Computed values

compound; symmetry; case; theory; remark; result
a shorted capacitor of polar (Pca21) Hf0.5Zr0.5O2 (001) between TiC(110) electrodes; -; 8 cation planes thick, ordered alloy, rock-salt TiC strained to fit the film, single domain, polarization counted from cubic fluorite, at the interface that the polarization points away from; r²SCAN+rVV10; "not checked against measurements; an electrode reconstructed; an interface reacted; the film reconstructed here"; "density of atomic contacts across the interface between film-side O and electrode-side C 1.3 per nm²; d_min(O_film–C_electrode) 1.41 Å; average length of interfacial contacts between O atoms of the film and C atoms of the electrode 1.41 Å; density of atomic contacts across the interface between film-side O and electrode-side Ti 16.4 per nm²; d_min(O_film–Ti_electrode) 1.93 Å; average length of interfacial contacts between O atoms of the film and Ti atoms of the electrode 2.13 Å"
cubic In₂O₃; -; pair made of an indium monovacancy and a nitrogen-on-oxygen substitution (V_In–N_O), 6-fold O-coordinated In site, mean distance 2.19 Å, total magnetic moment 1 μB for q = +3 and 0 μB for q = +2; DD-r²SCAN; "it has rearranged away from the named sites; one charge is never the lowest (negative U); the same atoms are lower as another defect; such values missed their lab check"; classical (Franck-Condon) emission energy for radiative electron capture at charge +3 1.52 eV
cubic Y2O3; Ia-3; Si on Y's site next to Zr on Y's site, charge -2, on the Y site with 6 O at 2.25 to 2.33 Å and the Y site with 6 O at 2.28 Å; r2SCAN; such values missed their lab check, which had only other elements; "defect-induced change in the 3d binding energy of one yttrium atom 2.9 Å from the center of the defect (initial-state model, relative to the perfect crystal) -0.24 eV; defect-induced change in the 3d binding energy of one yttrium atom 3.3 Å from the center of the defect (initial-state model, relative to the perfect crystal) -0.62 eV; defect-induced change in the 3d binding energy of one yttrium atom 3.8 Å from the center of the defect (initial-state model, relative to the perfect crystal) -0.66 eV; defect-induced change in the 3d binding energy of one yttrium atom 4.1 Å from the center of the defect (initial-state model, relative to the perfect crystal) -0.89 eV; defect-induced change in the 3d binding energy of one yttrium atom 4.4 Å from the center of the defect (initial-state model, relative to the perfect crystal) -0.58 eV"
amorphous mixed oxide of indium, gallium and zinc in the atomic proportions 2:1:3; -; O atom (bonded to 1 In and 3 Zn at 1.98 to 2.14 Å), defect-free quenched configuration #6; r2SCAN; "such values missed their lab check; a learned potential made the glass"; "C_Q(¹⁷O) 2.28 MHz; η (EFG) 0.09"
h-BN; P6₃/mmc; pair made of nitrogen on the boron site and boron on the nitrogen site (N_B–B_N), at the measured lattice, charge -1, spin 1/2, about C1 symmetry, nucleus: B with 2 N at 1.44 to 1.49 Å and 1 B at 1.60 Å, with the most spin; r²SCAN on HSE06 geometries; "this charge is never the stable one; in a test radical the isotropic part was over 25% off the all-electron value"; "isotropic hyperfine parameter a for ¹¹B 16.9 MHz; A_dip(¹¹B) (A∥ = A_iso + 2A_dip) 19.9 MHz"
free-standing (111) slab of monoclinic (P21/c) Hf₀.₅Zr₀.₅O₂ with 5 cation layers; -; hafnium planes alternating with zirconium planes, each surface having 4 oxygen atom(s) per 49 Å² cell replaced with 2 fluorine atoms apiece; PBEsol on r²SCAN+rVV10 geometries; not checked against measurements; magnitude of the vacuum-level step across the film 0.01 eV
polar-oriented Al₀.₂₅Ga₀.₇₅N with Si₃N₄ overlayers; -; "Si atom (bonded to 4 N at 1.69 to 1.81 Å; 1.7 Å from the defect's centre; 3.0 Å into the amorphous Si3N4 from the interface at the N face (000-1) of Al0.25Ga0.75N) at an N vacancy (charge +3; 4.0 Å into the amorphous Si3N4 from the interface at the N face (000-1) of Al0.25Ga0.75N) in a stack"; HSE06 ΔSCF; "atoms' shifts narrowly missed their lab check; one small model of the interface; the frozen core made Si's shifts 12% too large in test molecules"; Si 2p core-electron binding energy shift (ΔCEBE), zeroed at the interior average of the amorphous Si₃N₄ film without the defect 1.15 eV
tetragonal P42/nmc Hf₀.₅Zr₀.₅O₂ with La substituting 6.25% of the cation sites and H substituting 3.12% of the anion sites; -; zero stress, one Hf₁₅Zr₁₅La₂O₆₂H₂ special quasirandom structure (SQS); r2SCAN; the same calculation in r2SCAN+rVV10 missed its lab check; E − E_Pca2_1 46.6 meV per formula unit
amorphous mixed oxide of indium, gallium and zinc in the atomic proportions 1:1:4; -; "Zn atom (bonded to 4 O; 2.51 Å from the defect) at an O vacancy holding one H (charge -1; as H on metal; the missing O was bonded to 1 In and 2 Zn; nearest metals Zn at 1.6 Å, Zn at 1.8 Å, In at 1.8 Å, In at 2.8 Å and Zn at 2.8 Å)"; r2SCAN; "not checked against measurements; a learned potential made the glass; metals trap two of the electrons, and in HSE06 such forms are almost never as stable as charge +1; without the cell's charged background, about 0.2 eV higher per unit of positive charge; with the core hole its sign may differ"; "initial-state zinc 1s core-electron binding energy minus its mean value in the film without defects 0.01 eV; initial-state ΔBE(Zn 1s) vs. the same atom without the defect -0.02 eV"
In-Ga-O in the amorphous phase (In:Ga at. ratio 1:1); -; "In atom (neighbours O at 2.05, 2.06, 2.08, 2.22 and 2.23 Å; nearest metal In at 3.29 Å; 2.56 Å from the defect) at interstitial H (charge +1; as a hydroxyl; nearest metals Ga at 2.4 Å, In at 2.6 Å, In at 2.6 Å, In at 2.7 Å and In at 2.9 Å)"; HSE06 ΔSCF on r²SCAN geometries; "not checked against measurements; a learned potential made the glass; without the cell's charged background, about 0.2 eV higher per unit of positive charge"; ΔBE(In 3d) relative to the In mean in the defect-free film 0.18 eV
monoclinic ZrO₂; -; carbon-on-oxygen substitution (C_O), 3-fold Zr-coordinated O site, mean distance 2.09 Å, total magnetic moment 0 μB for q = +4 and 1 μB for q = +3; HISS; "it has rearranged away from the named sites; from an extrapolated curve; such barriers missed their lab check, and real ones can be far lower"; classical activation energy for electron capture at charge +4, from the CC diagram 0.64 eV
an extra Ge atom in amorphous Ta3N5; -; Fermi level at mid-gap; PBEsol on r²SCAN geometries; "not checked against measurements; a learned potential made the glass"; energetically favoured charge state 4 e